Crystal	Space group	System	Theory	Remark	Result
a-In-Zn-O (cation ratio In:Zn = 2:1)	-	O atom (bonded to 2 In and 1 Zn; 2.27 Å from the defect) at interstitial H (charge +1; as a hydroxyl; nearest metals In at 2.6 Å, In at 2.6 Å, In at 2.6 Å, In at 2.7 Å and Zn at 2.8 Å)	HSE06 on r²SCAN geometries	such values missed their lab check; a learned potential made the glass; includes a lasting rearrangement of the glass	¹⁷O quadrupolar coupling constant C_Q -4.24 MHz
rearranged form of bare C54-TiSi$_{2}$(001), after adsorbing 0.6 S per nm²	-	removal of one surface atom as Ti(g), 1.57 nm^2 surface supercell	rev-vdW-DF2//r²SCAN+rVV10	not checked against measurements; a rebuilt layer, which a real surface needn't reach; an upper bound	E$_{rem}$, lowest value among the sites found, any ligands sourced from the surface 7.88 eV
zinc blende gallium monoarsenide	-	Zn–vacancy complex ($\mathrm{Zn_{Ga}}$–$\mathrm{V_{As}}$), charge +1, spin 1/2, about Cs symmetry, nucleus: Ga with 3 As at 2.40 to 2.41 Å, 4.24 Å from the atom with the most spin, mean of 2 alike	HSE06	this charge is never the stable one; the isotropic part lacks core polarization	smallest-magnitude principal value of the ⁶⁹Ga hyperfine tensor 6.36 MHz; intermediate-magnitude principal value of the ⁶⁹Ga hyperfine tensor 6.64 MHz; largest-magnitude principal value of the ⁶⁹Ga hyperfine tensor 48.7 MHz
a-Ga-Zn-O (cation ratio Ga:Zn = 5:1)	-	Ga atom (neighbours O at 1.90, 1.91, 1.95, 1.96 and 1.98 Å; nearest metal Ga at 2.81 Å; 2.91 Å from the defect) at an O vacancy holding one H (charge 0; as H on metal; the missing O was bonded to 3 Ga; nearest metals Ga at 1.5 Å, Ga at 2.9 Å, Ga at 3.1 Å, Ga at 3.2 Å and Ga at 3.3 Å)	HSE06 on r²SCAN geometries	a learned potential made the glass; this form is never the stable one in HSE06	atomic s spin population ρ$_{s}$ in the PAW sphere 0.005 electrons; α minus β p-electron population in the atom's PAW sphere 0.005 electrons; d-orbital spin population in the atom's PAW sphere 0.001 electrons
a-In-Ga-O (cation ratio In:Ga = 1:2)	-	O atom (of a hydroxyl; neighbours Ga at 1.93 Å (which has 5 O), In at 2.41 Å (7 O); H at 0.971 Å; 0.97 Å from the defect) at interstitial H (charge +1; as a hydroxyl; nearest metals Ga at 2.3 Å, In at 2.7 Å, Ga at 3.1 Å, In at 3.3 Å and Ga at 3.3 Å)	r2SCAN	not checked against measurements; a learned potential made the glass; without the cell's charged background, about 0.2 eV higher per unit of positive charge; with the core hole its sign may differ	initial-state oxygen 1s core-electron binding energy minus its mean value in the film without defects 1.04 eV; initial-state O 1s core-level shift (CLS) from the same atom's binding energy in the pristine structure 1.29 eV
HfSiO4	I41/amd	F on O's site next to a vacancy of O, charge -2, spin 1/2, about Cs symmetry, nucleus: O with 1 Si at 1.64 Å and 2 Hf at 2.05 to 2.32 Å, 2.32 Å from the atom with the most spin, mean of 2 alike	HSE06	-	Fermi contact hyperfine coupling a$_{iso}$ of ¹⁷O -2.54 MHz; ¹⁷O anisotropic HFCC A$_{aniso}$ (A∥ = A$_{iso}$ + 2A_aniso) -2.74 MHz; ¹⁷O nuclear quadrupole coupling e²Qq/h -3.42 MHz; nuclear quadrupole coupling asymmetry η 0.87; atomic spin population (Voronoi partitioning) 0.024 electrons; net p-electron spin within the atom's projector augmented-wave sphere 0.009 electrons
2H-moly disulfide	P6$_{3}$/mmc	substitutional Re impurity at the Mo site ($\mathrm{Re_{Mo}}$), M$_{tot}$ = 0 μ_B at q = +1, M$_{tot}$ = 1 μ_B at q = 0	DD-r²SCAN + one-dimensional multiphonon theory with HSE06 coupling	the carrier changes its orbital on the way; other routes probably dominate; such values missed their lab check badly, and real capture can be far faster	direct nonradiative multiphonon hole capture cross section at T = 300 K, initial charge state 0 3.5e-22 cm²
β-Ga2O3	C2/m	Re on Ga's site, on the Ga site with 6 O neighbours at a mean 2.00 Å, net spin 1 μB at charge +3 and 2 μB at charge +2	DD-r²SCAN	the host also self-traps holes; such values missed their lab check	vertical photoluminescence energy for hole capture at charge +2 0.49 eV; vertical photoionisation energy for hole release from charge state +3 2.64 eV
rearranged form of amorphous InGaZnO4 with OH, then modified (OH replaced by Cl: 3.4 per nm²)	-	recoil ejection of InCl from the surface, kick along the outward normal to the group InCl as a whole, which has 4 In-O bonds to the surface and whose In lies 1.89 Å below the highest atom, 1.16 nm² cell at 0 K, one trajectory after a recoil of 14.02 eV	r²SCAN molecular dynamics	a learned potential made the glass	ΔE$_{pot}$(t = 13.3 fs) 1.24 eV; ΔE$_{pot}$(t = 25.3 fs) 2.30 eV; ΔE$_{pot}$(t = 40.3 fs) 3.85 eV; ΔE$_{pot}$(t = 55.3 fs) 5.00 eV; ΔE$_{pot}$(t = 73.3 fs) 6.16 eV; ΔE$_{pot}$(t = 95.8 fs) 7.99 eV
β-Si3N4(0001) with 6.0 NH2 and 6.0 NH per nm²	-	gain peak (mostly the antisymmetric Si-N stretch of N bonded to Hf and two Si) in the infrared difference spectrum (after less before, reacting groups only, field normal to the surface, 20 cm-1 line width) of the step N-H* + N-HfCl3* → (N)2HfCl2* + HCl (earlier: HfCl4 binds at N-H and loses Cl as HCl), 1.5 nm² cell	r²SCAN+rVV10	such values missed their lab check in r2SCAN+rVV10; the product may have lower forms	harmonic frequency 1103 cm⁻¹
α-aluminum(III) oxide	-	Mg–Zn complex ($\mathrm{Mg_{Al}}$–$\mathrm{Zn_{Al}}$), ground-state configuration in each charge state	r2SCAN	the supercell may bias an open shell's anisotropy; not checked against measurements	minimum principal component of the elastic dipole tensor, charge state +1, Fermi level at the valence band maximum (positive for expansion) 9.9 eV; middle eigenvalue of the elastic dipole tensor, charge state +1, E$_{F}$ at the valence band maximum (positive for lattice expansion) 12.6 eV; maximum principal elastic dipole, charge +1, E$_{F}$ − E$_{VBM}$ = 0 (positive for expansion) 17.5 eV
baddeleyite-type hafnium(IV) oxide	-	vacancy–H complex ($\mathrm{V_{Hf}}$–$\mathrm{H_{i}}$), N↑ − N↓ equivalent to 0 μB at q = +1 and 1 μB at q = 0, higher-lying local minimum at q = 0	HSE06	a lower electronic state was found; the carrier changes its orbital on the way; one vibration describes it poorly; such barriers missed their lab check, and real ones can be far lower	E$_{b}$ (Marcus), electron capture, q = +1 0.07 eV
interstitial Zn near a-SiO$_{2}$ on a-InGaZnO$_{4}$, model 2	-	distance to interface 1 = 0.7 Å, in a-SiO$_{2}$, CN(O) = 4 at q = +2, CN(O) = 4 at q = 0	HSE06	one site in one model; one charge is only metastable; includes a wider rearrangement of the stack; this method missed its lab check	thermodynamic transition level ε(+2/0) relative to the valence band maximum of amorphous SiO$_{2}$ 4.12 eV; E$_{c}$ − E(+2/0), amorphous SiO$_{2}$ 3.35 eV
low quartz (silicon(IV) oxide)	-	Al–Cu complex ($\mathrm{Al_{Si}}$–$\mathrm{Cu_{i}}$), ground-state configuration in each charge state	HSE06	not checked against measurements	(+1/0) defect level above the top of the valence band 2.64 eV; d(E$_{T}$ − E$_{V}$)/dp, +1/0 level 50 meV/GPa; pressure coefficient of E$_{C}$ − ε(+1/0) 55 meV/GPa
a free-standing (100) film of 6 cation layers cut from polar orthorhombic (Pca21) Hf0.5Zr0.5O2	-	polar axis c, Hf and Zr in alternate planes, 1×2 cell, bare, doped with 2 Nd for Hf and 1 O vacancy per 51 Å² cell, dopants in the second cation layer at the face with the lower vacuum level before doping	r²SCAN on r²SCAN+rVV10 geometries	the same calculation in r2SCAN+rVV10 missed its lab check; the doped film is only metastable; the doped film is only metastable with the dopants in the middle	segregation energy relative to the film centre, negative if favourable -0.039 eV per Nd
aqueous hydrolysis of the Si-O bond of the silicon cluster model SiH(SiH$_{3}$)$_{2}$-OH	-	in pure water, 3 extra waters treated explicitly, associative pathway other than the most favorable one found	ωB97M-V/SMD//B3LYP-D4	this method missed its lab check	overall free-energy barrier ΔG‡ (25 °C, largest climb from the reactants or any earlier minimum) 95.8 kJ/mol